Relaxed structures from a DFT study of these cases:
- an N vacancy with added F near the interface of SiO2 on the polar faces of GaN
- an N vacancy near the interface of SiO2 on the polar faces of GaN

They can include metastable forms and reference structures, such as a clean host or a free molecule. Learned potentials proposed many of the starting structures, and made any amorphous part.

A periodic cell (FGa79H6N74O73Si33), relaxed in r2SCAN:
266
Lattice="11.4786 0 0 -0.4415 11.4701 0 0.483 -0.349 25.1699" pbc="T T T"
N 2.286 8.87 0.428
N 8.449 7.228 0.489
N 5.401 8.056 0.638
N 4.586 11.135 0.595
N 9.384 4.182 0.673
N 6.234 4.902 0.74
N 3.18 5.748 0.663
N 0.096 6.493 0.701
N 1.883 0.478 0.849
N 1.004 3.48 0.844
N 10.7 9.575 0.833
N 7.715 10.364 0.843
N 10.311 1.198 0.904
N 7.199 1.928 0.879
N 4.092 2.737 0.949
Ga 8.032 5.449 1.2
Ga 1.855 7.083 1.248
Ga 4.056 9.373 1.207
Ga 4.947 6.255 1.267
Ga 10.239 7.749 1.262
Ga 7.185 8.559 1.326
Ga 1.016 10.109 1.326
Ga 6.751 0.12 1.389
Ga 3.709 0.9 1.36
Ga 8.974 2.44 1.436
Ga 2.754 4.016 1.428
Ga 11.117 4.75 1.356
Ga 0.557 1.718 1.507
Ga 5.868 3.17 1.472
Ga 9.446 10.901 1.501
N 8.084 5.503 3.193
N 4.916 6.318 3.185
N 1.872 7.07 3.235
N 4.072 9.348 3.209
N 6.747 0.132 3.345
N 3.68 0.926 3.34
N 11.144 4.73 3.312
N 10.225 7.78 3.253
N 7.172 8.531 3.284
N 1.007 10.093 3.287
N 0.58 1.692 3.424
N 8.95 2.44 3.382
N 5.874 3.205 3.41
N 2.769 3.997 3.363
N 9.407 10.851 3.422
Ga 6.285 5.045 3.611
Ga 3.195 5.798 3.915
Ga 0.101 6.531 3.904
Ga 5.384 8.074 3.915
Ga 2.333 8.837 3.928
Ga 1.914 0.398 3.979
Ga 10.288 1.173 4.034
Ga 7.197 1.908 4.031
Ga 4.098 2.714 4.034
Ga 1.002 3.487 4.004
Ga 9.375 4.236 3.963
Ga 8.484 7.247 3.971
Ga 10.728 9.544 3.959
Ga 7.625 10.316 3.983
Ga 4.537 11.105 3.966
F 6.178 5.815 5.353
N 1.922 0.398 5.931
N 1.035 3.467 5.935
N 9.415 4.203 5.905
N 3.214 5.791 5.874
N 0.114 6.517 5.876
N 8.462 7.172 5.938
N 5.373 8.155 5.905
N 2.334 8.845 5.893
N 10.735 9.531 5.911
N 7.641 10.287 5.936
N 4.543 11.134 5.927
N 10.315 1.139 5.977
N 7.215 1.858 5.953
N 4.176 2.761 5.978
Ga 8.963 2.419 6.545
Ga 11.163 4.722 6.538
Ga 1.868 7.06 6.504
Ga 10.225 7.752 6.547
Ga 6.766 0.108 6.584
Ga 3.687 0.957 6.567
Ga 0.613 1.677 6.576
Ga 6.061 3.336 6.632
Ga 2.795 4.002 6.565
Ga 7.955 5.295 6.648
Ga 4.83 6.461 6.626
Ga 7.185 8.509 6.578
Ga 4.074 9.39 6.59
Ga 1.002 10.093 6.58
Ga 9.415 10.802 6.557
N 1.933 7.04 8.434
N 6.772 0.117 8.545
N 3.647 0.9 8.521
N 0.614 1.663 8.534
N 8.931 2.437 8.479
N 2.732 4.007 8.507
N 11.148 4.704 8.485
N 4.998 6.269 8.536
N 10.262 7.785 8.502
N 7.201 8.54 8.549
N 9.437 10.799 8.509
N 5.849 3.187 8.594
N 8.043 5.491 8.623
N 4.123 9.318 8.564
N 1.015 10.087 8.559
Ga 10.277 1.16 9.032
Ga 0.159 6.51 9.011
Ga 4.057 2.718 9.091
Ga 4.549 11.134 9.149
Ga 1.914 0.39 9.235
Ga 7.18 1.921 9.169
Ga 0.987 3.454 9.195
Ga 9.386 4.198 9.16
Ga 3.209 5.762 9.196
Ga 8.515 7.267 9.216
Ga 5.468 8.036 9.23
Ga 2.332 8.791 9.154
Ga 10.748 9.53 9.215
Ga 7.679 10.324 9.186
Ga 6.275 4.955 9.266
N 10.241 1.171 10.912
N 0.231 6.511 10.877
N 3.98 2.752 10.978
N 7.139 1.939 11.118
N 9.368 4.188 11.099
N 3.233 5.762 11.113
N 2.375 8.79 11.102
N 7.746 10.353 11.137
N 4.539 11.145 11.133
N 0.91 3.422 11.221
N 8.515 7.261 11.201
N 5.487 8.046 11.244
N 1.934 0.396 11.297
N 6.216 4.95 11.28
N 10.796 9.475 11.258
Ga 4.128 9.336 11.499
Ga 11.115 4.832 11.623
Ga 6.807 0.146 11.73
Ga 0.443 1.565 11.712
Ga 8.932 2.401 11.7
Ga 5.724 3.107 11.738
Ga 10.355 7.585 11.684
Ga 9.544 10.894 11.698
Ga 3.75 1.04 11.766
Ga 2.722 3.995 11.815
Ga 8.023 5.437 11.785
Ga 1.898 6.993 11.799
Ga 7.279 8.607 11.911
Ga 1.096 10.026 11.926
Ga 4.919 6.26 11.979
O 10.646 6.031 13.073
O 10.962 0.301 13.208
O 4.89 2.03 13.226
H 2.724 3.963 13.341
H 1.69 6.927 13.308
O 6.651 -0.179 13.47
O 8.946 1.972 13.462
O 8.192 5.295 13.576
O 7.408 8.922 13.708
O 1.479 9.766 13.671
O 4.804 6.376 13.803
Si 9.833 0.907 14.28
Si 9.615 5.568 14.256
Si 7.079 10.341 14.43
Si 4.97 2.419 14.825
O 8.504 11.104 14.781
O 6.067 3.635 14.881
O 3.169 8.08 14.928
O 10.147 4.237 14.977
Si 2.394 9.5 14.954
O 3.555 10.648 14.966
Si 3.937 6.672 15.135
O 3.52 2.908 15.345
O 2.824 5.485 15.338
O 9.636 6.821 15.284
O 10.597 1.664 15.489
O 0.99 3.495 15.694
O 6.103 10.227 15.736
O 5.447 1.198 15.761
Si 10.902 3.193 15.949
Si 2.501 4.018 15.941
O 7.377 5.842 16.04
Si 4.744 11.078 15.99
Si 6.786 4.314 16.169
O 1.538 9.581 16.31
Si 8.528 6.945 16.442
O 4.795 6.786 16.547
O 7.913 3.295 16.711
O 8.193 8.524 16.655
O 10.498 9.886 16.858
O 5.631 4.441 17.308
O 10.36 3.344 17.486
O 2.637 4.102 17.527
Si 0.492 9.608 17.512
Si 9.019 9.657 17.488
O 4.224 10.806 17.497
O 8.101 10.977 17.685
Si 5.278 5.933 17.862
O 9.125 6.475 17.871
Si 8.827 3.202 18.056
O 0.521 8.184 18.308
O 0.907 10.813 18.533
O 6.609 6.431 18.693
O 8.574 1.82 18.837
Si 2.75 4.871 18.923
O 4.07 5.819 18.925
Si 4.867 -0.166 19.025
Si 8.001 0.32 18.996
O 9.372 9.2 19.01
O 6.41 0.288 19.147
O 8.366 4.366 19.099
Si 8.144 5.974 19.064
O 1.461 5.814 19.187
O 3.979 1.172 19.276
Si 0.995 7.309 19.59
O 2.892 3.671 19.975
O 4.016 10.064 20.014
Si 1.183 -0.126 20.062
O 2.273 8.051 20.244
O 1.636 1.412 20.291
Si 3.116 2.11 20.289
O 8.133 11.074 20.342
Si 9.426 10.111 20.358
O 8.606 6.63 20.459
O 10.68 11.12 20.476
O 11.24 7.137 20.649
Si 2.86 9.388 20.943
O 1.662 10.468 21.057
Si 9.779 7.373 21.293
O 9.492 8.959 21.476
O 3.954 2.2 21.666
O 5.357 0.048 22.316
O 3.229 8.953 22.473
Si 4.829 1.479 22.795
O 9.668 6.765 22.82
O 5.733 8.977 23.34
O 4.91 4.478 23.482
O 11.055 4.59 23.511
O 2.309 5.073 23.489
O 1.1 7.665 23.505
O 6.041 2.243 23.568
O 9.778 2.22 23.589
O 8.358 4.409 23.627
O 6.975 6.575 23.628
O 1.121 1.211 23.733
O 7.787 -0.233 23.805
O 4.28 6.921 23.766
Si 2.265 8.72 23.775
O 8.307 8.655 23.811
Ga 5.601 10.707 23.765
O 9.913 10.656 23.824
O 3.699 1.028 23.939
Ga 6.594 4.009 23.941
Ga 0.742 5.909 23.903
Si 8.526 7.073 23.923
O 1.611 10.215 23.872
Si 9.792 3.758 24.02
Si 3.755 5.397 24.038
Si 5.735 7.585 24.038
Ga 10.858 0.897 24.099
Si 8.445 10.182 24.242
Si 2.306 0.29 24.258
H 7.665 1.531 25.023
H 1.493 3.067 24.991
H 11.129 9.344 24.986
H 4.635 2.402 25.102

A periodic cell (FGa79H6N74O73Si33, charge +1, net moment 1 μB), relaxed in r2SCAN:
266
Lattice="11.4786 0 0 -0.4415 11.4701 0 0.483 -0.349 25.1699" pbc="T T T"
N 2.295 8.867 0.429
N 8.457 7.228 0.493
N 4.588 11.13 0.596
N 9.387 4.187 0.686
N 3.203 5.75 0.698
N 0.108 6.495 0.703
N 5.406 8.039 0.665
N 1.882 0.477 0.843
N 1.006 3.481 0.843
N 6.242 4.9 0.762
N 10.704 9.581 0.822
N 7.717 10.367 0.842
N 10.309 1.202 0.9
N 7.197 1.932 0.888
N 4.096 2.735 0.957
Ga 8.034 5.454 1.201
Ga 1.866 7.084 1.248
Ga 10.251 7.755 1.24
Ga 4.062 9.368 1.204
Ga 3.709 0.892 1.342
Ga 11.123 4.754 1.348
Ga 4.97 6.242 1.317
Ga 7.192 8.564 1.313
Ga 1.022 10.107 1.309
Ga 6.751 0.12 1.378
Ga 8.975 2.442 1.428
Ga 2.755 4.013 1.425
Ga 0.558 1.716 1.494
Ga 5.868 3.174 1.486
Ga 9.449 10.905 1.489
N 8.088 5.522 3.214
N 1.889 7.061 3.241
N 10.249 7.793 3.237
N 4.082 9.334 3.214
N 6.742 0.135 3.343
N 3.673 0.907 3.327
N 11.144 4.735 3.313
N 4.959 6.292 3.276
N 7.18 8.546 3.278
N 1.016 10.085 3.275
N 0.575 1.69 3.418
N 8.941 2.45 3.386
N 5.862 3.205 3.434
N 2.763 3.99 3.364
N 9.409 10.859 3.416
Ga 6.316 5.028 3.679
Ga 9.377 4.246 3.941
Ga 3.198 5.783 3.926
Ga 0.112 6.536 3.893
Ga 8.511 7.287 3.927
Ga 5.402 8.077 3.915
Ga 2.338 8.831 3.924
Ga 10.739 9.559 3.941
Ga 1.905 0.389 3.963
Ga 10.282 1.181 4.025
Ga 7.188 1.906 4.016
Ga 4.069 2.689 4.007
Ga 0.995 3.483 3.992
Ga 7.629 10.33 3.968
Ga 4.534 11.095 3.957
F 6.447 5.548 5.633
N 1.879 0.38 5.919
N 0.997 3.463 5.926
N 9.361 4.242 5.901
N 3.222 5.76 5.882
N 0.117 6.523 5.873
N 8.529 7.305 5.901
N 5.405 8.083 5.9
N 2.34 8.832 5.893
N 10.745 9.575 5.896
N 7.63 10.317 5.926
N 4.534 11.101 5.925
N 10.274 1.173 5.973
N 7.167 1.889 5.95
N 4.051 2.673 5.954
Ga 11.163 4.728 6.534
Ga 1.881 7.048 6.505
Ga 10.291 7.823 6.545
Ga 6.746 0.108 6.583
Ga 3.627 0.88 6.571
Ga 0.585 1.672 6.574
Ga 8.919 2.445 6.552
Ga 5.828 3.143 6.623
Ga 2.75 3.984 6.57
Ga 4.847 6.404 6.636
Ga 7.184 8.554 6.582
Ga 4.088 9.345 6.584
Ga 1.006 10.087 6.584
Ga 9.407 10.826 6.552
Ga 8.231 5.571 6.653
N 1.926 7.035 8.432
N 6.755 0.12 8.539
N 3.63 0.886 8.521
N 0.599 1.66 8.529
N 8.909 2.443 8.475
N 2.709 4 8.507
N 11.128 4.707 8.474
N 4.985 6.266 8.542
N 10.257 7.792 8.496
N 7.19 8.547 8.543
N 9.427 10.801 8.502
N 5.825 3.183 8.566
N 8.021 5.502 8.556
N 4.119 9.307 8.554
N 1.008 10.082 8.561
Ga 10.263 1.162 9.031
Ga 0.152 6.513 9.011
Ga 4.02 2.706 9.102
Ga 7.166 1.918 9.171
Ga 0.963 3.448 9.204
Ga 9.37 4.197 9.152
Ga 6.25 4.954 9.246
Ga 3.193 5.756 9.202
Ga 8.508 7.291 9.225
Ga 5.457 8.035 9.237
Ga 2.327 8.787 9.159
Ga 10.741 9.537 9.227
Ga 7.671 10.333 9.187
Ga 4.535 11.123 9.154
Ga 1.895 0.386 9.251
N 10.223 1.175 10.906
N 0.22 6.512 10.871
N 3.967 2.749 10.979
N 7.122 1.942 11.11
N 9.347 4.197 11.079
N 3.22 5.757 11.114
N 2.366 8.788 11.103
N 7.734 10.355 11.131
N 4.526 11.142 11.133
N 0.888 3.421 11.222
N 6.209 4.946 11.249
N 8.503 7.26 11.187
N 5.477 8.045 11.242
N 1.92 0.398 11.298
N 10.783 9.476 11.263
Ga 4.116 9.333 11.518
Ga 11.099 4.836 11.62
Ga 6.794 0.146 11.73
Ga 0.422 1.56 11.733
Ga 8.917 2.405 11.692
Ga 5.71 3.106 11.746
Ga 10.346 7.583 11.693
Ga 9.531 10.899 11.701
Ga 3.739 1.037 11.779
Ga 2.703 3.991 11.82
Ga 8.007 5.44 11.782
Ga 1.886 6.992 11.803
Ga 7.266 8.61 11.912
Ga 1.088 10.027 11.934
Ga 4.909 6.256 11.972
O 10.619 6.044 13.057
O 10.967 0.33 13.196
O 4.883 2.032 13.222
H 2.709 3.946 13.343
H 1.665 6.924 13.309
O 6.647 -0.182 13.466
O 8.938 1.982 13.451
O 8.176 5.298 13.567
O 7.41 8.922 13.701
O 1.48 9.776 13.672
O 4.812 6.359 13.79
Si 9.83 0.924 14.275
Si 9.599 5.575 14.253
Si 7.081 10.343 14.428
Si 4.967 2.424 14.828
O 8.512 11.106 14.753
O 6.066 3.638 14.87
O 3.184 8.081 14.882
O 10.145 4.24 14.952
Si 2.403 9.498 14.951
O 3.563 10.647 14.961
Si 3.943 6.672 15.122
O 3.517 2.914 15.341
O 2.826 5.489 15.325
O 9.631 6.828 15.275
O 10.59 1.677 15.482
O 0.987 3.506 15.675
O 6.112 10.234 15.735
O 5.448 1.2 15.755
Si 10.9 3.208 15.94
Si 2.497 4.026 15.936
O 7.379 5.847 16.03
Si 4.748 11.081 15.99
Si 6.784 4.32 16.162
O 1.557 9.558 16.311
Si 8.527 6.953 16.44
O 4.797 6.797 16.532
O 8.201 8.533 16.65
O 7.911 3.301 16.702
O 10.517 9.879 16.851
O 5.624 4.45 17.294
O 10.357 3.367 17.473
O 2.62 4.112 17.521
Si 0.507 9.596 17.512
Si 9.036 9.659 17.485
O 4.229 10.806 17.495
O 8.126 10.984 17.675
Si 5.277 5.943 17.851
O 9.125 6.48 17.867
Si 8.826 3.212 18.048
O 0.529 8.171 18.304
O 0.924 10.799 18.534
O 6.608 6.439 18.682
O 8.584 1.827 18.826
Si 2.753 4.874 18.921
O 4.066 5.832 18.909
Si 4.885 -0.172 19.023
Si 8.02 0.324 18.986
O 9.388 9.202 19.007
O 6.429 0.28 19.136
O 8.359 4.371 19.091
Si 8.141 5.98 19.059
O 1.463 5.807 19.208
O 4 1.165 19.286
Si 0.999 7.307 19.595
O 2.919 3.67 19.965
O 4.039 10.053 20.01
Si 1.203 -0.127 20.06
O 2.274 8.056 20.247
O 1.648 1.415 20.279
Si 3.13 2.109 20.286
O 8.155 11.086 20.334
Si 9.44 10.113 20.355
O 8.603 6.632 20.456
O 10.704 11.109 20.486
O 11.241 7.143 20.653
Si 2.877 9.389 20.937
O 1.693 10.484 21.06
Si 9.777 7.377 21.287
O 9.484 8.961 21.477
O 3.955 2.203 21.674
O 5.36 0.05 22.315
O 3.247 8.95 22.47
Si 4.833 1.48 22.796
O 9.669 6.763 22.816
O 5.735 8.97 23.378
O 4.918 4.473 23.507
O 11.062 4.589 23.524
O 2.32 5.052 23.537
O 1.115 7.658 23.502
O 6.046 2.239 23.579
O 9.771 2.224 23.604
O 8.362 4.42 23.648
O 6.976 6.568 23.643
O 1.123 1.209 23.73
O 7.788 -0.231 23.81
O 4.279 6.916 23.786
O 8.308 8.65 23.82
Si 2.279 8.716 23.765
Ga 5.603 10.707 23.759
O 9.916 10.655 23.826
O 3.706 1.024 23.946
Ga 6.602 4.004 23.946
Ga 0.753 5.907 23.899
Si 8.53 7.067 23.919
O 1.62 10.208 23.873
Si 9.797 3.763 24.027
Ga 10.859 0.897 24.087
Si 3.767 5.391 24.066
Si 5.737 7.572 24.058
Si 2.309 0.286 24.248
Si 8.446 10.181 24.236
H 7.655 1.542 25.031
H 1.498 3.074 24.989
H 11.131 9.357 24.975
H 4.65 2.405 25.11

A periodic cell (FGa79H6N74O73Si33, charge +2), relaxed in r2SCAN:
266
Lattice="11.4786 0 0 -0.4415 11.4701 0 0.483 -0.349 25.1699" pbc="T T T"
N 2.295 8.858 0.428
N 8.456 7.216 0.494
N 4.588 11.121 0.592
N 9.387 4.181 0.696
N 3.205 5.747 0.708
N 0.107 6.489 0.702
N 5.404 8.026 0.669
N 1.88 0.468 0.839
N 1.005 3.476 0.841
N 6.24 4.891 0.783
N 10.703 9.57 0.818
N 7.719 10.358 0.84
N 10.311 1.193 0.894
N 7.199 1.923 0.887
N 4.091 2.727 0.957
Ga 8.032 5.445 1.193
Ga 1.863 7.08 1.242
Ga 10.25 7.746 1.232
Ga 4.06 9.36 1.192
Ga 3.706 0.881 1.323
Ga 11.125 4.749 1.343
Ga 4.969 6.236 1.319
Ga 7.194 8.557 1.3
Ga 1.021 10.098 1.297
Ga 6.752 0.107 1.362
Ga 8.979 2.431 1.419
Ga 2.751 4.009 1.42
Ga 0.558 1.709 1.482
Ga 5.865 3.156 1.472
Ga 9.452 10.896 1.478
N 8.078 5.509 3.244
N 1.889 7.054 3.243
N 10.244 7.783 3.236
N 4.084 9.324 3.212
N 6.745 0.125 3.336
N 3.671 0.897 3.321
N 11.142 4.729 3.313
N 4.966 6.277 3.306
N 7.181 8.54 3.27
N 1.015 10.076 3.27
N 0.577 1.684 3.411
N 8.946 2.442 3.383
N 5.859 3.186 3.436
N 2.76 3.986 3.363
N 9.412 10.851 3.409
Ga 6.311 4.999 3.635
Ga 1.901 0.379 3.949
Ga 9.382 4.235 3.941
Ga 3.192 5.777 3.928
Ga 0.11 6.53 3.886
Ga 8.505 7.283 3.916
Ga 5.408 8.074 3.902
Ga 2.338 8.825 3.917
Ga 10.739 9.55 3.931
Ga 4.535 11.087 3.941
Ga 10.287 1.171 4.013
Ga 7.197 1.891 3.986
Ga 4.059 2.679 3.977
Ga 0.991 3.475 3.983
Ga 7.633 10.322 3.954
N 1.881 0.38 5.91
N 7.178 1.909 5.932
N 4.06 2.696 5.939
N 0.997 3.458 5.92
N 9.358 4.238 5.903
F 6.299 5.002 5.949
N 3.222 5.756 5.887
N 0.11 6.519 5.869
N 8.489 7.28 5.892
N 5.425 8.053 5.889
N 2.344 8.829 5.888
N 10.742 9.563 5.891
N 7.633 10.315 5.918
N 4.542 11.1 5.915
N 10.277 1.166 5.965
Ga 11.168 4.724 6.535
Ga 1.87 7.052 6.506
Ga 10.284 7.815 6.541
Ga 6.757 0.096 6.577
Ga 3.62 0.868 6.563
Ga 0.586 1.668 6.573
Ga 8.943 2.441 6.554
Ga 5.794 2.982 6.632
Ga 2.733 3.99 6.575
Ga 7.184 8.556 6.592
Ga 4.09 9.342 6.579
Ga 1.006 10.083 6.583
Ga 9.412 10.821 6.551
Ga 8.267 5.573 6.676
Ga 4.805 6.439 6.662
N 1.927 7.041 8.43
N 6.758 0.136 8.527
N 3.639 0.899 8.508
N 0.604 1.665 8.524
N 8.915 2.449 8.47
N 5.838 3.226 8.502
N 2.709 4.007 8.505
N 11.133 4.71 8.472
N 4.983 6.272 8.544
N 10.255 7.794 8.488
N 7.191 8.554 8.543
N 4.124 9.312 8.543
N 9.43 10.805 8.496
N 8.026 5.505 8.559
N 1.012 10.088 8.557
Ga 10.27 1.163 9.033
Ga 0.152 6.518 9.014
Ga 4.022 2.719 9.098
Ga 7.174 1.932 9.167
Ga 0.963 3.449 9.213
Ga 9.381 4.199 9.162
Ga 3.186 5.763 9.212
Ga 8.511 7.302 9.233
Ga 5.458 8.048 9.248
Ga 2.331 8.794 9.162
Ga 10.745 9.541 9.23
Ga 7.676 10.343 9.189
Ga 4.538 11.129 9.152
Ga 1.9 0.393 9.254
Ga 6.257 4.979 9.258
N 10.227 1.182 10.902
N 0.223 6.52 10.871
N 3.984 2.759 10.966
N 7.12 1.956 11.095
N 9.353 4.204 11.08
N 3.221 5.764 11.117
N 2.372 8.796 11.102
N 7.738 10.365 11.126
N 4.531 11.15 11.124
N 0.893 3.427 11.223
N 6.213 4.953 11.243
N 8.505 7.269 11.185
N 5.479 8.054 11.241
N 1.928 0.409 11.294
N 10.786 9.483 11.26
Ga 4.119 9.344 11.53
Ga 11.105 4.845 11.629
Ga 6.798 0.156 11.728
Ga 0.424 1.564 11.744
Ga 8.921 2.412 11.691
Ga 10.35 7.588 11.704
Ga 9.535 10.908 11.704
Ga 3.748 1.048 11.782
Ga 5.715 3.116 11.76
Ga 2.71 3.996 11.82
Ga 8.013 5.449 11.786
Ga 1.887 7.001 11.809
Ga 7.269 8.619 11.914
Ga 1.092 10.036 11.937
Ga 4.91 6.265 11.979
O 10.613 6.058 13.053
O 10.975 0.346 13.19
O 4.886 2.038 13.214
H 2.732 3.935 13.339
H 1.663 6.922 13.313
O 8.928 1.977 13.442
O 6.645 -0.185 13.457
O 8.176 5.303 13.565
O 7.411 8.924 13.699
O 1.484 9.781 13.67
O 4.82 6.359 13.79
Si 9.83 0.93 14.273
Si 9.598 5.581 14.257
Si 7.083 10.346 14.427
O 8.518 11.105 14.736
Si 4.969 2.43 14.829
O 6.07 3.641 14.86
O 10.151 4.24 14.933
O 3.189 8.084 14.866
Si 2.408 9.5 14.951
O 3.568 10.649 14.954
Si 3.946 6.675 15.123
O 3.516 2.919 15.331
O 2.829 5.491 15.315
O 9.633 6.831 15.277
O 10.589 1.685 15.476
O 5.451 1.203 15.747
O 0.989 3.511 15.668
O 6.116 10.241 15.732
Si 10.903 3.215 15.936
Si 2.499 4.03 15.935
O 7.383 5.849 16.024
Si 4.749 11.084 15.99
Si 6.786 4.323 16.158
O 1.564 9.557 16.311
Si 8.528 6.955 16.444
O 4.798 6.803 16.529
O 8.204 8.535 16.649
O 7.911 3.302 16.696
O 10.523 9.875 16.848
O 5.621 4.454 17.283
O 10.356 3.376 17.465
O 2.624 4.115 17.518
Si 0.511 9.592 17.512
Si 9.044 9.658 17.486
O 4.228 10.812 17.492
O 8.135 10.984 17.673
Si 5.277 5.946 17.849
O 9.127 6.48 17.868
Si 8.826 3.213 18.044
O 0.534 8.166 18.3
O 0.927 10.793 18.538
O 6.609 6.439 18.677
O 8.588 1.828 18.82
Si 2.756 4.875 18.921
O 4.067 5.835 18.907
Si 4.891 -0.173 19.023
Si 8.027 0.324 18.983
O 9.397 9.201 19.009
O 6.436 0.276 19.132
O 8.357 4.37 19.088
Si 8.14 5.978 19.058
O 1.465 5.804 19.213
O 4.008 1.163 19.296
Si 1 7.304 19.593
O 2.927 3.67 19.964
O 4.047 10.049 20.006
Si 1.207 -0.129 20.062
O 1.648 1.415 20.278
Si 3.13 2.109 20.285
O 2.272 8.056 20.251
O 8.163 11.088 20.333
Si 9.444 10.111 20.357
O 8.6 6.628 20.458
O 10.712 11.101 20.499
O 11.242 7.144 20.653
Si 2.882 9.389 20.931
O 1.706 10.491 21.065
Si 9.776 7.375 21.281
O 9.477 8.957 21.481
O 3.945 2.204 21.684
O 5.365 0.05 22.303
O 3.252 8.951 22.47
Si 4.831 1.475 22.791
O 9.672 6.754 22.814
O 5.737 8.96 23.384
O 4.916 4.462 23.523
O 11.064 4.575 23.532
O 1.117 7.647 23.5
O 6.045 2.229 23.587
O 9.758 2.214 23.619
O 2.317 5.035 23.555
O 6.973 6.553 23.646
O 1.123 1.205 23.73
O 8.362 4.421 23.67
Ga 5.604 10.7 23.74
O 7.788 -0.24 23.815
O 4.275 6.907 23.788
O 8.305 8.634 23.828
Si 2.279 8.709 23.754
O 9.917 10.642 23.826
O 3.712 1.004 23.948
Ga 6.601 3.992 23.937
Ga 0.75 5.9 23.89
Si 8.53 7.051 23.912
O 1.61 10.196 23.876
Si 9.796 3.754 24.032
Ga 10.858 0.886 24.073
Si 3.765 5.384 24.071
Si 5.735 7.559 24.056
Si 2.307 0.276 24.24
Si 8.446 10.168 24.23
H 7.659 1.533 25.028
H 1.498 3.073 24.986
H 11.131 9.344 24.97
H 4.646 2.401 25.109
